1. titanium disilicide in Fddd, magnesium atoms randomly occupying titanium lattice sites, 11.9 per 100 lattice sites, or 36% of the Ti sites: r2SCAN on PBEsol geometries Fermi-level DOS per atom 0.38 states/(eV atom)
2. corundum (aluminum oxide), Mo_{i}, charge +1, spin 1/2, about Ci symmetry, nucleus: Al with 6 O at 1.84 to 1.98 Å, 3.69 Å from the atom with the most spin, mean of 2 alike: r2SCAN on HSE06 geometries (remark: the isotropic part lacks core polarization) isotropic component of the aluminum-27 hyperfine interaction 2.67 MHz, axial part b of the aluminum-27 hyperfine interaction (A∥ = A_iso + 2b) 0.54 MHz
3. the aqueous cleavage of the Si-O bond of SiF3-OSiH3 (a cluster model of SiO2) by H3PO4, no further explicit waters, etchant at 1 mol/L, associative path: ωB97M-V/SMD//B3LYP-D4 (remark: this method missed its lab check) electronic energy of the product complex relative to the isolated reactants -7.0 kJ mol⁻¹
4. Ga2O3 (amorphous), reaction Ga-O + NH3 → Ga-NH2 + H-O of one molecule with one Ga-O bond, at one 1.88 Å bond picked as typical, with the attacked Ga bonded to 4 O, and the leaving O to 3 Ga at angles of 123° and 136° to the bond: r2SCAN on r2SCAN+rVV10 geometries (remark: the same calculation in r2SCAN+rVV10 missed its lab check on reaction energies; a learned potential made the glass; other bonds change too; the search is unsure in glasses with a metal; the attacked bond doesn't fully break) reaction energy relative to the gas-phase molecule and the pristine glass (negative = exothermic) 0.72 eV
5. the gas-phase abstraction ReF6 + CH3 → ReF5 + CH3F: CCSD(T)//ωB97X-D3(BJ) (remark: the same calculation in ωB97M-V missed its lab check on transition metals' reaction enthalpies; strong spin-orbit coupling is left out) ΔH of reaction at 298 K -94.8 kJ mol⁻¹
6. near-interfacial C atom occupying one Si site in a stack of SiO2 on the polar planes of 4H-SiC, 5.2 Å into the amorphous SiO2 from interface 2, the C face, (000-1), of 4H-SiC against SiO2, at a site bonded to 4 O: TASK (remark: one site in one model; the same calculation in HSE06 missed its lab check) effective electron correlation energy, U_eff, of the defect in charge state 0 5.39 eV
7. zinc-blende InP in F-43m, Fe migration by the vacancy mechanism, path: the lowest for long-range travel, on In's site, paired with a vacancy of In, charge -3: HSE06 (remark: a rival form or path lies close; the same calculation in r2SCAN missed its lab check) minimum eigenvalue of ΔPij = Pij(saddle) − ⟨Pij(ground state)⟩, averaged over orientations, P being the elastic dipole tensor (positive for expansion) -4.8 eV, second-largest eigenvalue of the migration dipole tensor P_sad − ⟨Pgs⟩, ground state averaged over its orientations, positive sign for dilation -2.2 eV, largest principal value of the saddle-point elastic dipole tensor relative to the orientationally averaged ground-state dipole tensor (positive for lattice expansion) 3.0 eV
8. aluminum nitride, (N_{i}–N_{i}) defect complex, charge -1, C1 symmetry, local vibrational mode: the 2nd highest of 3 found about its light atoms, mainly a stretch of N-N: r2SCAN (remark: the defect has a further local mode, which wasn't calculated) E_kin(atom)/E_kin(mode) for the other of the two N atoms in the defect 0.51, mode kinetic energy fraction on N at 1.44 Å from the defect's N 0.40, mode kinetic energy fraction on Al at 1.80 Å from the defect's N 0.03, angle of the mode eigenvector to the crystallographic c axis at the second of the defect's two nitrogen atoms 84 °
9. SiMe3(NMe2) adsorbed on hydroxylated monoclinic ZrO2(-111), with 2.3 terminal OH, 2.3 bridging OH and 2.3 H2O per nm², coverage 0.75 per nm², intact: r2SCAN+rVV10 shortest H(adsorbate)-Zr(surface) bond length 2.67 Å, minimum H-bond length, surface O-H···N (H···acceptor distance) 1.69 Å, largest Δd(Si-N) on adsorption 0.031 Å, largest Δd(C-N) on adsorption 0.015 Å
10. Si0.5Ge0.5(100), with OH on each dimer's Si and H on its Ge, on alternate sides of the row, surface Si atom (bonded to H, Si and 2 Ge; 1.6 Å below the adsorbate-free surface's top heavy atom) beside reacted SiHMe3 (split into C3H10OSi (with OH from the slab, with no bond to the surface) and H (on Si)), coverage 0.82 per nm²: r2SCAN+rVV10 (remark: one random arrangement of the alloy; other products may be lower) d_Si-H 1.49 Å, length of the Si–Si bond 2.36 Å, distance from Si to its nearest bonded Ge neighbour 2.40 Å, largest bond length d(Si–Ge) 2.44 Å
11. H3PO4-mediated Si–O bond scission in the SiO2 model cluster Si(OSiH3)(OH)2-OSiH3 in water, 6 further explicit waters, etchant at 1 mol/L, associative path: ωB97M-V/SMD//B3LYP-D4 (remark: this method missed its lab check) electronic energy of the product complex relative to the isolated reactants -47.9 kJ mol⁻¹
12. amorphous In-Ga-Zn oxide (In:Ga:Zn = 1:4:1), In atom (bonded to 6 O; 3.85 Å from the defect) at an O vacancy (charge 0; the missing O was bonded to 1 In, 2 Ga and 1 Zn; nearest metals Ga at 1.5 Å, Zn at 1.8 Å, In at 2.3 Å, Ga at 2.8 Å and Zn at 3.1 Å): HSE06 on r2SCAN geometries (remark: such values missed their lab check, which had only other elements; a learned potential made the glass) ¹¹⁵In C_Q -126 MHz
13. TiO2(101) (anatase, clean surface), ordered monolayer of the carboxylic acid C12H22O2 (R-COOH → RCOO* + H*, R = undec-10-enyl, H* on a surface anion): r2SCAN+rVV10 on rev-vdW-DF2 geometries (remark: not checked against measurements; a small difference, which magnifies errors) incremental reaction energy per added molecule (2.58 → 3.45 nm⁻², negative if exothermic) -2.2 eV, incremental reaction energy per added molecule (3.45 → 5.17 nm⁻², negative if exothermic) -1.9 eV
14. reaction Al(N(CH3)2)3* → Al(N(CH3)2)2* + N(CH3)2* on Al-terminated RuAl(100) precovered with 2.5 (Cp) per nm², 1.61 nm² cell: harmonic transition-state theory on RPBE//rev-vdW-DF2 (remark: may be too fast, as any rise to the separated fragments isn't counted; the reactant is unbound in this method, so this means little) log10(k1/s⁻¹), forward step, T = 200 °C 13.0, log10(k1/s⁻¹), forward step, T = 300 °C 13.1, log10(k1/s⁻¹), forward step, T = 400 °C 13.1
15. ruthenium in P6_3/mmc, cleavage along a (0001) plane doped with Ag at Ru sites, 3.95 Ag per nm² or 1 per 4 primitive cells of the plane, neutral cell, cut between atomic planes 2.13 Å apart: PBEsol on rescaled r2SCAN geometries (remark: not checked against measurements) change in unrelaxed cleavage energy per Ag atom with respect to the pristine crystal -1.54 eV, maximum traction under rigid separation (estimated at the r2SCAN peak-traction opening) 36.3 GPa, peak traction change Δσ_max/σ_max,0 relative to the pure crystal (estimated at the r²SCAN peak opening) -13.9 %
16. amorphous In-Ga-Zn oxide (In:Ga:Zn = 5:1:3), O atom (bonded to 2 In and 2 Zn at 2.04 to 2.14 Å), defect-free, quenched sample 6: LAK on r2SCAN geometries (remark: such values missed their lab check; a learned potential made the glass) ¹⁷O quadrupolar coupling constant C_Q 4.22 MHz
17. reaction Ni(iPr-dad)2(g) + 10 CH3CH(CH3)OH(g) → Ni(s) + 10 CH3C(CH3)O(g) + 4 HCN(g) + 12 CH4(g), iPr-dad: 1,4-diisopropyl-1,4-diazabutadiene: r2SCAN+rVV10//rev-vdW-DF2 (remark: this method missed its lab check, putting depositions too far uphill) ΔE_rxn (electronic) 5.03 eV, thermodynamic driving force as ΔG of reaction at 200 °C, each gas at 1 bar -8.47 eV, thermodynamic driving force as ΔG of reaction at 300 °C, each gas at 1 bar -10.90 eV, thermodynamic driving force as ΔG of reaction at 400 °C, each gas at 1 bar -13.33 eV
18. amorphous indium gallium zinc oxide with an atomic ratio of In:Ga:Zn = 1:2:1, O atom (bonded to 1 In, 1 Ga and 1 Zn; 2.05 Å from the defect) at interstitial H (charge +1; as a hydroxyl; nearest metals Ga at 2.5 Å, Zn at 2.5 Å, Zn at 2.6 Å, In at 2.8 Å and Ga at 3.0 Å): r2SCAN (remark: not checked against measurements; a learned potential made the glass; without the cell's charged background, about 0.2 eV higher per unit of positive charge; with the core hole its sign may differ) initial-state O 1s core-level shift (CLS) from the mean O binding energy in the defect-free film 0.32 eV, initial-state O 1s core-level binding energy shift relative to the same atom in the defect-free structure 0.20 eV
19. the reaction CH3CH2I* → CH3CHI* + H* on Ir(111) precovered with 1.9 (MeCp) per nm², 1.61 nm² cell: RPBE//rev-vdW-DF2 (remark: the barrier may be too high, as the path starts above the reactants' lowest state) reverse activation energy relative to the separately adsorbed products 1.08 eV
20. reaction Ti(N(CH3)2)3Cp(g) + SiH3CH3(g) → TiSi(s) + 3 CH3NCH2(g) + 5/2 C2H4(g) + CH4(g): r2SCAN+rVV10//rev-vdW-DF2 (remark: this method missed its lab check, putting depositions too far uphill) ΔE_rxn (electronic) 4.26 eV, thermodynamic driving force as ΔG of reaction at 200 °C, each gas at 1 bar 0.74 eV, thermodynamic driving force as ΔG of reaction at 300 °C, each gas at 1 bar 0.05 eV, thermodynamic driving force as ΔG of reaction at 400 °C, each gas at 1 bar -0.64 eV
21. Pr-substituted polar orthorhombic HfO2 with Pr on 18.8% of cation sites and 4.69% of the O sites vacant to compensate it, stress-free, one quasi-random Hf26Pr6O61 cell, single domain, axis 1 the long one and 3 along the polarization as counted from fluorite: PBEsol (remark: not checked against measurements; the polar phase is strongly distorted) piezoelectric strain coefficient d33 -1.6 pm/V, piezoelectric strain coefficient d31 -2.0 pm/V, piezoelectric strain coefficient d32 -0.3 pm/V, piezoelectric strain coefficient d15 1.5 pm/V, piezoelectric strain coefficient d24 5.7 pm/V, effective thin-film piezoelectric constant d33,f, clamped in plane, along c -2.35 pm/V
22. uncovered (110) face of molybdenum, surface Mo atom (bonded to 10 Mo, and to 2 C of the adsorbate; 0.1 Å above the adsorbate-free surface's top heavy atom; one of 3 alike) beside the adsorbed product of the step CoCp2 → Co(C5H5)* + C5H5*, coverage 0.89 per nm²: PBEsol ΔSCF on r2SCAN+rVV10 geometries (remark: its lab check passed, but had no case like this; the product may have lower forms) EB(Mo 3d5/2) (EF = 0, calibrated to one experimental line) 227.81 eV, Mo 3d5/2 BE shift from the substrate signal -0.08 eV
23. reduced-density amorphous SiO2, reaction Si-O + HCl → Si-Cl + H-O of one molecule with one Si-O bond, at one 1.62 Å bond picked for a low transition state, with the attacked Si bonded to 4 O, and the leaving O to 2 Si at an angle of 123° to the bond: transition-state theory on r2SCAN+rVV10 (remark: not checked against measurements; the glass is a bond-switching model; the attacked bond doesn't fully break; no tunnelling or back reaction) pre-exponential factor including the ZPE term at 900 °C (log10 of the value in s⁻¹) 11.6
24. a 3-atom Sn cluster on monolayer MoTe2, lowest form found, unreacted with the surface: PBEsol (remark: the same calculation in r2SCAN+rVV10 missed its lab check) Eb = [n E_adatom/slab − E_cluster/slab − (n − 1) E_slab]/n 1.26 eV, adatom detachment energy (one atom, final state an isolated adatom) 1.98 eV